Calculated properties

The O-C pair (Oᵢ–C_Si) in α-quartz SiO₂ (C1 geometry, q = +1) was studied in HSE06 at r2SCAN's lattice, where its ⟨d(C–O)⟩ over 3 O neighbors of the defect C equals 1.277 Å and its O–O bond length at the defect equals 1.318 Å.